compound; symmetry; case; method; remark; result
Mg2Rh; I4/mcm; Cd substituting for Mg, 1 in 16; r²SCAN+SOC; -; substitutional energy 0.3 eV
cubic MgScNi₄; No. 216; neutral scandium-on-magnesium antisite defect (Sc_Mg), 24-atom cell, chemical potentials of the pure elements; HSE06; doubtful: it includes the strain energy of another functional's geometry; ΔEf -0.6 eV
orthorhombic YPt₂Ge; No. 62; (110) surface plane, 7.6 Å slab; MS-PBEl; -; average DOS within approximately ±0.2 eV of the Fermi level 0.457 states/eV per atom
monoclinic Sc₅S₂; No. 15; (100) surface plane, 14.5 Å slab; r²SCAN; -; surface energy γ 1.5 J/m2
orthorhombic TiSnGe₂O₈; No. 71; -; SevenNet-0+D3(BJ) (machine-learned potential); -; bulk modulus 198 GPa
trigonal Co₇Ge₃Si; No. 156; -; PBEsol+DMFT; -; "long-time d-shell moment in the paramagnet (maximum over sites) 0.513 μ_B; max. instantaneous d moment 1.497 μ_B"
cubic perovskite BaMoO3; Pm-3m; Cs substituting for Ba, 1 in 8; r²SCAN+SOC; doubtful; substitutional energy 3.0 eV
orthorhombic HfNbN₂; No. 57; -; MACE-MPA-0 (machine-learned potential); -; minimum optical phonon frequency ω_min at the Γ point (imaginary modes negative) 118.7 1/cm
tetragonal La₂Pd₃ZnGe₄; No. 115; neutral zinc self-interstitial (Znᵢ), 30-atom cell, chemical potentials of the pure elements; PBEsol; -; ΔEf 2.0 eV
rhombohedral ScIn₃GaN₅; No. 160; neutral indium-site vacancy (V_In) (site 2 of 3), 30-site supercell; DD-r²SCANH; -; "calculated width of the largest electronic gap close to EF 1.083 eV; calculated energy of the lowest unoccupied state relative to the highest occupied state 1.083 eV; total spin magnetic moment of the cell 3 μ_B; maximum spin magnetic moment on a single atom 0.804 μ_B"
tetragonal SrRh₂As₂; No. 139; (100) surface plane, 6.0 Å slab; r²SCAN+SOC; doubtful: it includes the strain energy of another functional's geometry; surface energy γ 1.1 J/m2
orthorhombic TaNb₂W₂Si₁₀; No. 69; -; r²SCAN; -; enthalpy of formation -0.4 eV atom⁻¹